1. wurtzite zinc monoxide, N(i) defect, charge 0, spin 1/2, about Cs symmetry, nucleus: Zn with 1 N at 1.94 Å and 3 O at 1.97 to 1.99 Å, 1.94 Å from the atom with the most spin: HSE06 (remark: the isotropic part lacks core polarization) zinc-67 hyperfine interaction along the principal axis of weakest coupling -24.3 MHz, zinc-67 hyperfine interaction along the principal axis of intermediate coupling strength -26.0 MHz, largest-magnitude principal value of the ⁶⁷Zn hyperfine tensor -30.3 MHz